Simulation summary

formula	symmetry	theory	shear modulus [GPa]	Young's modulus [GPa]	Poisson ratio	density [g/cm³]	hydrostatic bulk modulus [GPa]	universal anisotropy index
MgZrCoRh	F-43m	DFT (r2SCAN)	59.6	155	0.30	7.36	131	0.18
MoOF	C2/m	r²SCAN+U+rVV10	42.4	105	0.24	5.73	38.7	7.3
Ni8IrS8	Fm-3m	DFT (r2SCAN)	60.1	157	0.31	6.15	138	0.06
Rh3PtZn4	R-3m	DFT (r2SCAN)	83.4	219	0.31	11.8	198	0.64